First-principles data

LDA (VWN) gives BiSbSeTe2 (space group P2/m) (remark: doubtful: it includes the strain energy of another functional's geometry) an enthalpy of mixing ΔH_mix from the R-3m end members Sb2SeTe2 and Bi2SeTe2 of 2.286 meV/atom.